Simulation summary

PBE predicts that CrAgLiO4 (I-4, no. 82) has a calculated energy band gap of 1.64 eV.
PBE gives SnMo3V4 (Im-3m, no. 229) a heat of formation of -0.04 eV per atom.
r²SCAN+U gives VSrBaO4 (Cmcm, no. 63) a net magnetization of 0.00 μ_B/atom.
HSE06 predicts that InHgF5 (Pmmm, no. 47) has a cell volume per atom of 17.2 A^3/atom.